Simulation summary

Q: What does DFT-PBEsol give for Cr1 P1 Pt5 (P4/mmm, no. 123)?
A: The calculated density is 17.00 g cm⁻³, the average nearest-neighbor distance ⟨d$_{NN}$⟩ is 2.516 angstrom, the a is 3.889 angstrom, the lattice parameter c is 6.836 angstrom and the d$_{avg}$ (Pt site to first-shell neighbours) is 2.627 angstrom.

Task: estimate the SevenNet-l3i5 (machine-learned potential) result for Co1 Ni2 Pb1 (P4/mmm, no. 123).
Answer: lowest zone-centre optic mode frequency (negative when imaginary) 89.66 cm^-1